Computed values

compound	space group	system	theory	remark	result
Pb2CGe	R3m	(11-20) surface, 6.6 Å film	LDA	doubtful	mean density of states in a window of roughly ±0.2 eV centred on E_F 0.414 states/eV per atom
CaNiPI	R3m	free-standing 2D crystal, thickness 1 layer	PBE+D3(BJ)	-	mean density of states in a window of roughly ±0.2 eV centred on E_F 0.818 states/eV per atom
NiCu₂Al	F-43m	(110) face, film thickness 8.1 Å	PBEsol	-	mean density of states in a window of roughly ±0.2 eV centred on E_F 0.411 states/eV per atom
SnSb	P4/mmm	(100) surface, 15.5 Å film	LDA	-	mean density of states in a window of roughly ±0.2 eV centred on E_F 0.522 states/eV per atom
CuAl₃	C2/m	(010) face, film thickness 5.6 Å	PBEsol	doubtful: the k-mesh, or the interpolation on it, may be too coarse	mean density of states in a window of roughly ±0.2 eV centred on E_F 0.398 states/eV per atom
HfZr₂N₃	P-3m1	(10-10) face, film thickness 8.3 Å	PBE	-	mean density of states in a window of roughly ±0.2 eV centred on E_F 0.470 states/eV per atom
NbCo₃	P6₃/mmc	(0001) face, film thickness 6.2 Å	PBEsol	-	mean density of states in a window of roughly ±0.2 eV centred on E_F 1.892 states/eV per atom
Hf₄NbC₃N₂	Imm2	-	PBEsol	-	mean density of states in a window of roughly ±0.2 eV centred on E_F 0.258 states/eV per atom; G_H 199.1 GPa; Hill-averaged Young's modulus 481.9 GPa; Poisson's ratio (Hill) 0.210; aggregate compressional wave velocity V_P 6.608 km s⁻¹; polycrystalline transverse sound velocity 4.002 km s⁻¹
WNb	-	(100) thin film, about 10 Å thick, with rhenium in place of the outermost niobium	PBE	-	mean density of states in a window of roughly ±0.2 eV centred on E_F 1.151 states/eV per atom
SnCuO₂	P4mm	free-standing 2D crystal, layer count 4	PBE+D3(BJ)	doubtful	mean density of states in a window of roughly ±0.2 eV centred on E_F 0.385 states/eV per atom
Ti	Fm-3m	(110) surface, 8.6 Å film	PBEsol	-	mean density of states in a window of roughly ±0.2 eV centred on E_F 1.514 states/eV per atom
Ti₂SiGe	P-6m2	(010) face, film thickness 7.0 Å	r²SCAN	-	mean density of states in a window of roughly ±0.2 eV centred on E_F 0.948 states/eV per atom
PdAsSe	P2₁3	(110) face, film thickness 12.9 Å	WC	-	mean density of states in a window of roughly ±0.2 eV centred on E_F 0.409 states/eV per atom
RhCo	R-3m	-	LDA	-	mean density of states in a window of roughly ±0.2 eV centred on E_F 1.383 states/eV per atom; mean Fermi speed 3.363 10⁵ m/s; DOS spin polarization near E_F -12.41 %; largest local magnetic moment (spin contribution) 1.555 Bohr magnetons
LaY	R3m	(11-20) face, film thickness 3.7 Å	PBE	-	mean density of states in a window of roughly ±0.2 eV centred on E_F 2.724 states/eV per atom
B20 PtAl	P2₁3	-	PBEsol	doubtful	mean density of states in a window of roughly ±0.2 eV centred on E_F 0.182 states/eV per atom
SrMgCuSb₂	P3m1	-	PBEsol	-	mean density of states in a window of roughly ±0.2 eV centred on E_F 0.446 states/eV per atom
B20 nickel monosilicide	P2₁3	(001) face, film thickness 4.5 Å	PBEsol	-	mean density of states in a window of roughly ±0.2 eV centred on E_F 0.324 states/eV per atom
Mn₂SeTe	P4mm	free-standing 2D crystal, layer count 2	rev-vdW-DF2	-	mean density of states in a window of roughly ±0.2 eV centred on E_F 0.653 states/eV per atom; DOS spin polarization near E_F 45.49 %; largest local magnetic moment (spin contribution) 1.571 Bohr magnetons
Mg2Zn	-	(001) film, about 14 Å thick, with In for the outermost Mg	PBE	doubtful	mean density of states in a window of roughly ±0.2 eV centred on E_F 0.385 states/eV per atom
NbMo₂	P-3m1	(0001) face, film thickness 5.6 Å	PBE	-	mean density of states in a window of roughly ±0.2 eV centred on E_F 1.266 states/eV per atom
Cr2CN	P-3m1	-	r²SCAN	-	mean density of states in a window of roughly ±0.2 eV centred on E_F 0.637 states/eV per atom; DOS spin polarization near E_F 54.37 %; largest local magnetic moment (spin contribution) 2.272 Bohr magnetons
SrAlGe	P-6m2	(11-20) face, film thickness 6.4 Å	PBEsol+SOC	doubtful	mean density of states in a window of roughly ±0.2 eV centred on E_F 0.390 states/eV per atom
aluminium antimonide	Cmcm	(110) face, film thickness 16.7 Å	LDA	-	mean density of states in a window of roughly ±0.2 eV centred on E_F 0.407 states/eV per atom
indium metal	-	(001) thin film, about 11 Å thick, with aluminum in place of the outermost indium	PBEsol	doubtful: the k-mesh, or the interpolation on it, may be too coarse	mean density of states in a window of roughly ±0.2 eV centred on E_F 0.450 states/eV per atom
ZrTi₂N₃	P-3m1	(10-10) face, film thickness 10.6 Å	PBE	-	mean density of states in a window of roughly ±0.2 eV centred on E_F 0.491 states/eV per atom
InGaSe₂	P4/mmm	-	PBE	-	mean density of states in a window of roughly ±0.2 eV centred on E_F 0.386 states/eV per atom; mean Fermi speed 8.440 10⁵ m/s
Sc₂BC₂	I4/mmm	-	PBE	-	mean density of states in a window of roughly ±0.2 eV centred on E_F 0.378 states/eV per atom
L12 TiZn₃	Pm-3m	(111) face, film thickness 4.5 Å	optB86b-vdW	doubtful	mean density of states in a window of roughly ±0.2 eV centred on E_F 0.673 states/eV per atom
SrPb	Cmcm	(010) face, film thickness 6.1 Å	PBE	-	mean density of states in a window of roughly ±0.2 eV centred on E_F 0.430 states/eV per atom
Fe₂SeTe	P4mm	free-standing 2D crystal, layer count 4	rev-vdW-DF2	-	mean density of states in a window of roughly ±0.2 eV centred on E_F 0.744 states/eV per atom; DOS spin polarization near E_F -0.16 %; largest local magnetic moment (spin contribution) 1.777 Bohr magnetons
hexagonal vanadium disilicide	-	-	RPBE	-	mean density of states in a window of roughly ±0.2 eV centred on E_F 0.574 states/eV per atom